Simulation summary

| crystal | space group | case | theory | remark | result | measured |
|---|---|---|---|---|---|---|
| CuGe2As3 | #44 | (100) facet, 4.0 Å thick film | DFT-HSE06 | - | calculated minimum vertical band gap 1.008 eV | - |
| Ba3FeN3 (barium iron nitride) | #176 | P atom occupying a N lattice site, substituted fraction x = 1/12 | BLYP | doubtful: it includes the strain energy of another functional's geometry | substitution energy E_sub 0.4 eV | - |
| Ba2N6BrCl | #6 | - | DFT-HSE06 | - | E_f -0.9 eV atom⁻¹ | - |
| infinite-layer CuCaO2 | - | P atom occupying an O lattice site, substituted fraction x = 1/16 | BEEF-vdW | - | mean density of states in a window of roughly ±0.4 eV centred on EF 0.294 states/eV per atom | - |
| Ba-Mn-Bi compound BaMn2Bi2 | #11 | - | DFT-PBEsol | not the ground state | mean atomic volume 27 A^3/atom | - |
| Lu4Te3O4 | #12 | - | DFT-r2SCAN | - | me* 0.06 m_e | - |
| Hf4C3O | #65 | - | r2SCAN+D3(BJ)+SOC | - | mean density of states in a window of roughly ±0.4 eV centred on EF 0.217 states/eV per atom | - |
| PbCO2Cl | C2/m | (110) surface, 12.4 Å film | DFT (LDA) | doubtful: it includes the strain energy of another functional's geometry | specific surface energy 0.3 J/m² | - |
| BiVO4 | Pbcn | (010) surface, 11.9 Å film | DFT-HSE06 | - | CBM depth below vacuum 4.3 eV | - |
| InYGeS4 | #4 | Cl atom occupying a S lattice site (site 1 of 4), substituted fraction x = 1/16 | TASK | - | total spin magnetic moment of the cell 1 μ_B; max. atomic spin moment ms 0.220 μ_B | - |
| HfRhP (hafnium rhodium phosphide) | #157 | neutral P-site vacancy (next to 3 Hf and 6 Rh), relative to the pure elements, supercell of 27 atoms | WC | doubtful: it includes the strain energy of another functional's geometry | ΔEf 2.1 eV | - |
| Ca-Zn-Al compound CaZn2Al2 | #129 | Sn atom occupying a Zn lattice site (5-fold site), Sn doping level: 25% | DFT-HSE06 | - | mean density of states in a window of roughly ±0.4 eV centred on EF 0.229 states/eV per atom | - |
| bcc metallic silver | - | - | DFT-r2SCAN | - | cell length a 3.267 Å; crystallographic density Dx 10.27 g cm⁻³; average nearest-neighbor distance 2.830 Å; mean separation ⟨d⟩ between silver and its 8 closest neighbors 2.830 Å | Ag (phase not stated): density = 10.5 g/cm³ (293 K, cubic) |
| AmOCl | P4/nmm | Br substituting for Cl, 1 in 8 | DFT-r2SCAN | doubtful: the cell isn't fully relaxed | substitution energy E_sub 0.6 eV | - |
| ScGeSb3Te7 | #156 | neutral Te-site vacancy (site 4 of 7), relative to the pure elements, supercell of 36 atoms | DFT-r2SCAN | doubtful: it includes the strain energy of another functional's geometry | ΔEf 1.5 eV | - |
| rock salt strontium polonide | - | (001) facet, 10.1 Å thick film | v2-sregTM | - | ionization potential (IP) 4.5 eV | - |
| In3Ga2PSb4 | R3m | Bi substituting for Sb (site 2 of 4), 1 in 16 | r2SCAN+SOC | - | mean density of states in a window of roughly ±0.4 eV centred on EF 0.075 states/eV per atom | - |
| Ca2NiAgC (calcium nickel silver carbide) | #123 | neutral Ca-site vacancy, 30 atoms/cell | optPBE-vdW | - | mean density of states in a window of roughly ±0.4 eV centred on EF 0.386 states/eV per atom | - |
| SrAgZnSi2 (strontium silver zinc silicide) | #119 | - | OFR2 | - | mean density of states in a window of roughly ±0.2 eV centred on EF 0.234 states/eV per atom | - |
| V11Ir | Immm | - | DFT-HSE06 | doubtful: it includes the strain energy of another functional's geometry | E_f -0.2 eV atom⁻¹ | - |
| tetragonal perovskite barium metatitanate | - | Sr atom occupying a Ba lattice site, substituted fraction x = 1/8 | DFT-HSE06 | - | calculated largest eigenvalue gap in the neighborhood of the Fermi level 3.317 eV; calculated energy separation between the highest filled and lowest empty states 3.317 eV | undoped BaTiO3 (P4mm): band gap = 3.1 eV (bulk) |
| Al2Ga2N3As | #1 | - | SOGGA | - | mean density of states in a window of roughly ±0.4 eV centred on EF 0.055 states/eV per atom | - |
| Pd-Ni compound Pd3Ni7 | #12 | - | SevenNet-0 (machine-learned potential) | - | mean atomic volume 12 A^3/atom | - |
| RuP3 (ruthenium phosphide) | #2 | (001) facet, 18.1 Å thick film | DFT-HSE06 | doubtful: it includes the strain energy of another functional's geometry | specific surface energy 2.0 J/m² | - |